Computed values

α-cristobalite SiO2(101) with 4.9 single silanols per nm², gain peak (mostly the O-H stretch of OH bonded to Hf and Si) in the infrared difference spectrum (after less before, reacting groups only, field normal to the surface, 20 cm-1 line width) of the step O-HfCl2(OH)* + H2O → O-HfCl(OH)2* + HCl (earlier: HfCl4 binds at O-H and loses Cl as HCl, then H2O replaces the grafted group's Cl with OH, releasing HCl), 1.6 nm² cell
functional: r²SCAN+rVV10
remark: such values missed their lab check in r2SCAN+rVV10; the product may have lower forms
harmonic wavenumber: 3714 cm-1